Computed values

CrNi (space group #221) / LDA / largest on-site spin moment 1.988 μB
MnV5B8 (space group C2), -1.5% biaxial strain in the (100) plane / HSE06 (remark: doubtful) / largest on-site spin moment 2.917 μB